Simulation summary

| crystal | system | functional | remark | result |
|---|---|---|---|---|
| methylated amorphous SiO2 (a model of SiOCH), with 2.8 Si-CH3 and 1.4 OH per nm² | reaction AlH3(NMe3) → AlH3* + NMe3 (AlH3(NMe3) = trihydrido(trimethylamine)aluminium), 1.45 nm² cell | r2SCAN+rVV10 | one patch of a glass that a learned potential made; the saddle may be that of another motion; the slab may have a lower form | Bader charge of the reacting O atom at the transition state -1.73 e; Bader charge of the reacting Al atom at the transition state 2.34 e; Bader charge of the reacting N atom at the transition state -1.05 e |
| amorphous Al2O3 surface with an OH density of 7.2 nm⁻² | reaction O-H* + WCl5 → O-WCl4* + HCl at a full inhibitor layer of acetylacetone (enol) (bound by Hacac + OH* → C5H7O2* + H2O; 3.6 per nm²), less one molecule per cell,, slab cell with a surface area of 1.11 nm² | r2SCAN+rVV10 | one patch of a glass that a learned potential made; the slab has a lower form | Bader charge of the reacting O atom at the transition state -1.03 e; Bader charge of the reacting H atom at the transition state 0.55 e; Bader charge of the reacting W atom at the transition state 2.38 e; Bader charge of the reacting Cl atom at the transition state -0.63 e |
| amorphous HfO2 surface with an OH density of 6.7 nm⁻² | reaction O-H* + HfCp(OMe)3 → O-Hf(OMe)3* + CpH (HfCp(OMe)3 = (cyclopentadienyl)trimethoxohafnium), slab cell with a surface area of 1.19 nm² | r2SCAN+rVV10 | one patch of a glass that a learned potential made | Bader charge of the reacting O atom at the transition state -1.29 e; Bader charge of the reacting H atom at the transition state 0.41 e; Bader charge of the reacting Hf atom at the transition state 2.68 e |